* A-La2O3, interstitial P atom, lowest-energy structure on the migration pathway: r2SCAN (remark: not checked against measurements) V_rel (q = -1, EF = VBM) 29.0 Å³, defect relaxation volume in charge state -1 at EF = E_CBM 28.7 Å³
* 4H-SiC (space group P63mc), vacant C site next to an interstitial H atom, lowest-energy configuration for each charge state: DD-r2SCAN (remark: not checked against measurements) relaxation volume in charge state 0 1.5 Å³, rate of change of formation energy with (001) in-plane biaxial tensile strain at charge 0 59 meV/%, strain derivative of the defect formation energy for uniaxial stress along [100] (tensile strain positive), charge state 0, minimum over defect orientations -40 meV/%, strain sensitivity of the defect formation energy under [100] uniaxial tensile stress, signed maximum over orientations (q = 0) 151 meV/%
* HfO2 (space group Pca21), N at the O position next to an interstitial H atom, lowest-energy configuration for each charge state: r2SCAN (remark: not checked against measurements) V_rel (q = +2, EF = VBM) 6.8 Å³, defect relaxation volume in charge state +2 at EF = E_CBM 10.4 Å³, dΔE_f/dε for (001) in-plane biaxial strain (positive in tension), q = +2, εF = 0 at the VBM -102 meV/%, dE_f/dε (uniaxial stress ∥ [100], tensile ε > 0, q = +2, EF = E_VBM) -24 meV/%
* InGaZnO4 (space group P2/m), N at the O position next to W at the In position, cations ordered, energetically most favourable configuration at each charge: HSE06 (remark: not checked against measurements) V_rel (q = +2, EF = VBM) 4.9 Å³, defect relaxation volume in charge state +2 at EF = E_CBM 12.3 Å³, dΔE_f/dε for (001) in-plane biaxial strain (positive in tension), q = +2, εF = 0 at the VBM 237 meV/%, dE_f/dε (uniaxial stress ∥ [100], tensile ε > 0, q = +2, EF = E_VBM) 47 meV/%